First-principles data

M06-HF predicts that ordered Sb2Se1.5Te1.5 (Cm, monoclinic) has a calculated minimum direct energy gap of 4.027 eV.